{"formula": "rutile SnO2", "sg": "P42/mnm", "case": "Ga on Sn's site next to Nb on Sn's site, charge +1, spin 1/2, about Cs symmetry, nucleus: Sn with 6 O at 2.05 to 2.09 Å, 4.85 Å from the atom with the most spin, mean of 2 alike", "xc": "r2SCAN on HSE06 geometries", "remark": "the isotropic part lacks core polarization", "isotropic ¹¹⁹Sn hyperfine coupling a [MHz]": 21.1, "axial ¹¹⁹Sn hyperfine coupling b (A∥ = a + 2b) [MHz]": -0.40}